r²SCAN run on CaCu3Al2 (P6/mmm, #191) finished: bulk modulus K = 94 GPa
r²SCAN run on Ca3Ga2As2S2 (P63/mmc, #194) finished: bulk modulus K = 62 GPa